Calculated properties

NaLiGaGe (P3̄m1, No. 164) was studied in r2SCAN, where its total magnetic moment per atom equals 0.00 μB per atom. Within r²SCAN+U, Y₁₂Cu₁₁WO₂₈ (P1, No. 1) (remark: the magnetic order is undecided) is found to have a total magnetic moment per atom of 0.02 μB per atom.